First-principles data

r2SCAN+rVV10 gives CuC2NH2Br(01-1) surface in P-1, no. 2 (outermost layer H, subsurface Br, from the bulk band edges) an ionization potential of 4.69 eV.

HSE06 hybrid DFT predicts that Cu2Sc2O5(100) surface in Pna2_1, no. 33 (outermost layer O, subsurface Cu, Sc and O, from the bulk band edges) has an ionization potential of 6.69 eV.

r2SCAN meta-GGA gives the (01-12) surface of Sr4PdO6 in R-3c (ending in half a plane of Sr over O, from the bulk band edges) an ionization potential of 2.19 eV.

HSE06 hybrid DFT gives NbS3-I(100) surface (outermost layer S, subsurface S and Nb, from the bulk band edges) an ionization potential of 5.08 eV.